[DFT-PBE] Lu2IrAgBi2 [#160], Co on the Ir site (Co_Ir), 1 out of 4: substitution energy = 0.91 eV
[DFT-r2SCAN] Ga4Al4P3As5 [Pm], Ge substituting for P (next to 2 Al and 2 Ga), 1 in 6 (remark: doubtful: it includes the strain energy of another functional's geometry): substitution energy = 1.95 eV
[DFT-PBE] B2 MnZn [Pm-3m], Cu substituting for Zn, 1 in 16: substitution energy = 0.08 eV
[DFT-PBEsol] SnSiGe2 [R3m], B substituting for Si, 1 in 7 (remark: doubtful: it includes the strain energy of another functional's geometry): substitution energy = 0.94 eV
[SevenNet-0 (machine-learned potential)] NiCuZn2 [#47], Pd on the Ni site (Pd_Ni), -2.4% biaxial strain in the (010) plane ({001} in the parent tetragonal cell), 1/8 doping: substitution energy = -0.45 eV
[DFT-PBEsol] ZnNi3O4 [#166], Li on the Ni site (Li_Ni), 1 out of 12: substitution energy = -2.73 eV
[DFT-PBE] ordered PtGe0.25Si0.75 [#6], Al on the Si site (Al_Si) (site 2 of 3), 1 out of 12 (remark: doubtful: it includes the strain energy of another functional's geometry): substitution energy = -0.96 eV
[DFT-PBE] ordered HgSe0.5Te0.5 [#160], Ag on the Hg site (Ag_Hg) (next to 3 Se and 1 Te), 1 out of 14: substitution energy = 0.45 eV